Co3Ag2F8 (C2/m, monoclinic) | r2SCAN+U | mean net atomic charge of Ag from Bader analysis: 0.79 e | mean net atomic charge of Co from Bader analysis: 1.53 e | mean net atomic charge of F from Bader analysis: -0.77 e
AgYSe2 (Cm, monoclinic) | r2SCAN with spin–orbit coupling | spin splitting of the valence band: 1 meV | spin-splitting energy ΔE (CB): 0.00 meV | conduction-band spin-splitting constant α: 0.05 eV Å